r2SCAN+U predicts that GaCrV₂O₆ (space group R3) has a 1D u_rms(Ga) at 298 K of 0.064 Å, a 1D u_rms(Cr) at 298 K of 0.057 Å, a 1D u_rms(V) at 298 K of 0.059 Å and a 1D u_rms(O) at 298 K of 0.070 Å. r2SCAN+U predicts that Ni2CrTi3(PO4)6 (space group R3) (at 600 K) has an intragrain lattice thermal conductivity along a for a grain size of 100 nm of 2.1 W/(m·K), a single-grain lattice thermal conductivity κl (b axis, 100 nm grain) of 2.1 W/(m·K) and a phonon thermal conductivity in the c direction inside one 100 nm grain of 1.9 W/(m·K). r2SCAN+SOC predicts that holes in the valence band of BiInSe₂ (space group C2/m) (remark: The undoped crystal's own electrons and holes change the coefficient by 10 μV/K or more up to 10²⁰ per cm³ at 300 K, up to 10²⁰ at 600 K and up to 10²⁰ at 900 K, and the second set's often at heavier doping and lower temperature too. Those values hang on the overlap, and on giving electrons and holes the same relaxation time. r2SCAN can close a real gap. HSE06 gives these bands no gap) has a Seebeck coefficient (1e+18 cm⁻³ doping, 300 K) of 21 uV/K, a Seebeck coefficient (1e+19 cm⁻³ doping, 300 K) of 22 uV/K, a Seebeck coefficient (1e+20 cm⁻³ doping, 300 K) of 26 uV/K and a Seebeck coefficient (1e+21 cm⁻³ doping, 300 K) of 6 uV/K. r2SCAN+U+rVV10 predicts that CsTi(C₂O₄)₂·5H₂O (space group P2₁/m) (remark: without LO-TO splitting) has an ω_max(Γ) of 3621 cm⁻¹.